Calculated properties

HSE06 hybrid DFT run on TlHfS2F (P21/m), (010) surface, 12.7 Å film finished: mean distance to the nearest neighbour = 2.326 Å, distance between the film's outermost nuclei = 13.73 Å, shortest distance between two atoms = 1.905 Å
r2SCAN meta-GGA run on tetragonal CrN5Nb2Ta2 (110) surface (#107), 6.5-Å-thick slab (remark: not the ground state) finished: mean distance to the nearest neighbour = 2.092 Å, distance between the film's outermost nuclei = 4.670 Å
r2SCAN meta-GGA run on tetragonal Ag2GeHgSe4 (100) surface (#121), 8.8-Å-thick slab finished: mean distance to the nearest neighbour = 2.446 Å, distance between the film's outermost nuclei = 9.057 Å, shortest distance between two atoms = 2.313 Å
DFT (PBEsol) run on tetragonal AlSb (100) surface (#136), 18.7-Å-thick slab finished: mean distance to the nearest neighbour = 2.649 Å, distance between the film's outermost nuclei = 14.81 Å, shortest distance between two atoms = 2.599 Å
r2SCAN meta-GGA run on SrAg5Se4 (Immm), (100) surface, 8.4 Å film finished: mean distance to the nearest neighbour = 2.655 Å, distance between the film's outermost nuclei = 7.316 Å, shortest distance between two atoms = 2.511 Å
r2SCAN meta-GGA run on NaAuI3 (C2/m), (010) surface, 8.1 Å film finished: mean distance to the nearest neighbour = 2.723 Å, distance between the film's outermost nuclei = 7.068 Å, shortest distance between two atoms = 2.584 Å
DFT (PBEsol) run on PtSc, slab cut parallel to the (110) plane, t ≈ 14 Å, outermost Pt atoms replaced with Pd finished: mean distance to the nearest neighbour = 2.744 Å, height between the outermost atoms = 11.57 Å, distance from a replaced site to the nearest atom of the rest of the film = 2.686 Å
HSE06+D3 run on monoclinic Br2NbSe2 (#12), freestanding sheet, 2 layers thick finished: mean distance to the nearest neighbour = 2.523 Å, height between the outermost atoms = 11.17 Å, mean spacing of the layers = 6.832 Å
r2SCAN meta-GGA run on tetragonal CuNiV2 (110) surface (#123), 8.8-Å-thick slab finished: mean distance to the nearest neighbour = 2.458 Å, distance between the film's outermost nuclei = 7.013 Å, shortest distance between two atoms = 2.421 Å
r2SCAN meta-GGA run on tetragonal Cu4ScY5 (110) surface (#123), 7.3-Å-thick slab finished: mean distance to the nearest neighbour = 2.932 Å, distance between the film's outermost nuclei = 4.959 Å, shortest distance between two atoms = 2.813 Å
r2SCAN meta-GGA run on orthorhombic Si4TiZr (100) surface (#51), 5.4-Å-thick slab finished: mean distance to the nearest neighbour = 2.500 Å, distance between the film's outermost nuclei = 3.880 Å, shortest distance between two atoms = 2.344 Å
r2SCAN meta-GGA run on rhombohedral Ag2AuSr (11-20) surface (#160), 9.3-Å-thick slab finished: mean distance to the nearest neighbour = 2.868 Å, distance between the film's outermost nuclei = 7.045 Å, shortest distance between two atoms = 2.743 Å
r2SCAN meta-GGA run on trigonal N3ScZr2 (10-10) surface (#164), 5.5-Å-thick slab finished: mean distance to the nearest neighbour = 2.025 Å, distance between the film's outermost nuclei = 4.298 Å, shortest distance between two atoms = 1.960 Å
DFT (PBEsol) run on SrZn2, slab cut parallel to the (10-11) plane, t ≈ 14 Å, outermost Sr atoms replaced with Ca finished: mean distance to the nearest neighbour = 2.760 Å, height between the outermost atoms = 11.24 Å, distance from a replaced site to the nearest atom of the rest of the film = 3.019 Å
HSE06 hybrid DFT run on GaAl2PSb2 (Cm), (010) surface, 10.5 Å film finished: mean distance to the nearest neighbour = 2.452 Å, distance between the film's outermost nuclei = 9.053 Å, shortest distance between two atoms = 2.316 Å
r2SCAN meta-GGA run on monoclinic AsGaInN (010) surface (#8), 7.4-Å-thick slab finished: mean distance to the nearest neighbour = 2.103 Å, distance between the film's outermost nuclei = 7.046 Å, shortest distance between two atoms = 1.848 Å
r2SCAN meta-GGA run on MgAu3Zn4 (C2/m), (010) surface, 5.5 Å film finished: mean distance to the nearest neighbour = 2.652 Å, distance between the film's outermost nuclei = 3.812 Å, shortest distance between two atoms = 2.607 Å
DFT (PBEsol) run on orthorhombic AuSiY (001) surface (#62), 7.7-Å-thick slab finished: mean distance to the nearest neighbour = 2.685 Å, distance between the film's outermost nuclei = 6.549 Å, shortest distance between two atoms = 2.526 Å
HSE06 hybrid DFT run on MgZn4Se5 (I-4), (100) surface, 13.5 Å film finished: mean distance to the nearest neighbour = 2.398 Å, distance between the film's outermost nuclei = 13.38 Å, shortest distance between two atoms = 2.257 Å
r2SCAN meta-GGA run on tetragonal CdO4Zn3 (100) surface (#121), 11.7-Å-thick slab finished: mean distance to the nearest neighbour = 1.939 Å, distance between the film's outermost nuclei = 11.46 Å, shortest distance between two atoms = 1.794 Å
r2SCAN meta-GGA run on tetragonal Nb2RuTa2 (110) surface (#139), 4.5-Å-thick slab finished: mean distance to the nearest neighbour = 2.603 Å, distance between the film's outermost nuclei = 2.249 Å, shortest distance between two atoms = 2.522 Å
r2SCAN meta-GGA run on trigonal Al6Cu2Ru (10-10) surface (#164), 10.5-Å-thick slab finished: mean distance to the nearest neighbour = 2.449 Å, distance between the film's outermost nuclei = 9.178 Å, shortest distance between two atoms = 2.398 Å
HSE06 hybrid DFT run on trigonal Br6Cs2MnSr (10-10) surface (#164), 6.7-Å-thick slab finished: mean distance to the nearest neighbour = 2.948 Å, distance between the film's outermost nuclei = 4.385 Å, shortest distance between two atoms = 2.702 Å
DFT (PBEsol) run on hexagonal CrIr5 (10-10) surface (#189), 16.2-Å-thick slab finished: mean distance to the nearest neighbour = 2.601 Å, distance between the film's outermost nuclei = 14.64 Å, shortest distance between two atoms = 2.545 Å
r2SCAN meta-GGA run on monoclinic C2HfN2Nb3 (010) surface (#8), 7.7-Å-thick slab finished: mean distance to the nearest neighbour = 2.098 Å, distance between the film's outermost nuclei = 6.235 Å, shortest distance between two atoms = 1.971 Å
DFT (PBEsol) run on AgHfZn, slab cut parallel to the (100) plane, around 8 Å in thickness, indices relative to the ordered structure's axes, outermost Ag exchanged for Cu finished: mean distance to the nearest neighbour = 2.674 Å, height between the outermost atoms = 6.542 Å, distance from a replaced site to the nearest atom of the rest of the film = 2.409 Å
r2SCAN meta-GGA run on Ti4GaAlN2 (P-6m2), (11-20) surface, 5.9 Å film finished: mean distance to the nearest neighbour = 2.159 Å, distance between the film's outermost nuclei = 4.449 Å, shortest distance between two atoms = 1.930 Å
DFT (PBEsol) run on monoclinic BaTe4U (100) surface (#12), 12.3-Å-thick slab finished: mean distance to the nearest neighbour = 3.055 Å, distance between the film's outermost nuclei = 10.04 Å, shortest distance between two atoms = 2.844 Å
r2SCAN meta-GGA run on orthorhombic AsIn2P (100) surface (#29), 10.9-Å-thick slab finished: mean distance to the nearest neighbour = 2.541 Å, distance between the film's outermost nuclei = 9.612 Å, shortest distance between two atoms = 2.466 Å
r2SCAN meta-GGA run on ScInAl2N4 (P3m1), (11-20) surface, 6.6 Å film finished: mean distance to the nearest neighbour = 1.892 Å, distance between the film's outermost nuclei = 5.336 Å, shortest distance between two atoms = 1.790 Å
r2SCAN meta-GGA run on Ba2NiGe (R3m), (11-20) surface, 4.3 Å film finished: mean distance to the nearest neighbour = 2.651 Å, distance between the film's outermost nuclei = 2.511 Å, shortest distance between two atoms = 2.305 Å
r2SCAN meta-GGA run on tetragonal Cu4RuY5 (110) surface (#123), 4.8-Å-thick slab finished: mean distance to the nearest neighbour = 2.723 Å, distance between the film's outermost nuclei = 2.596 Å, shortest distance between two atoms = 2.719 Å